First-principles data

Q: What does r2SCAN+rVV10 give for CdBa2S3 (001) (Pnma, orthorhombic)?
A: The surface energy is 0.59 J/m².

Task: estimate the r2SCAN result for the (100) surface of Li3CuV4O12 (C2) (remark: perhaps lowered by a distortion).
Answer: surface energy 0.64 J/m²

Task: estimate the r2SCAN result for a (001)-oriented surface of cobalt(II) tellurite (CoTeO3) (Pbca, orthorhombic).
Answer: surface energy 0.45 J/m²

Task: estimate the r2SCAN result for SnZrCu2 (11-20) (P63/mmc, hexagonal).
Answer: surface energy 1.46 J/m²

Q: What does r2SCAN give for the (010) surface of MnFe2Sn3 (Cmmm)?
A: The surface energy is 1.03 J/m².

Q: What does r2SCAN+rVV10 give for SrNaBr3 (01-15) (R-3, rhombohedral)?
A: The surface energy is 0.27 J/m².

Q: What does r2SCAN+rVV10 give for HoTl3S3 (101) (P21/m, monoclinic)?
A: The surface energy is 0.27 J/m².

Q: What does r2SCAN give for FeLa2LiO6 (10-14) (R-3, rhombohedral)?
A: The surface energy is 1.13 J/m².

Q: What does r2SCAN+rVV10 give for InCdSbTe (01-18) (R3m, rhombohedral)?
A: The surface energy is 0.46 J/m².

Task: estimate the r2SCAN result for InRbTe (010) (Cmcm, orthorhombic).
Answer: surface energy 0.12 J/m²

Task: estimate the r2SCAN+U result for the (13-2) surface of ZnCrF5 (C2/c).
Answer: surface energy 0.71 J/m²

Task: estimate the r2SCAN result for orthorhombic perovskite yttrium orthoscandate (112).
Answer: surface energy 1.35 J/m²

Task: estimate the r2SCAN result for NiTi2 (001) (I4/mmm, tetragonal) (spin-unpolarized).
Answer: surface energy 2.32 J/m²

Task: estimate the r2SCAN result for In5Y3O12 (100) (Ia-3d, cubic) (remark: may be polar).
Answer: surface energy 1.36 J/m²

Q: What does r2SCAN give for La5Ge6 (010) (Cmmm, orthorhombic)?
A: The surface energy is 0.70 J/m².

Q: What does r2SCAN give for the (001) surface of Ni4GeB (P21/m) (no spin)?
A: The surface energy is 1.73 J/m².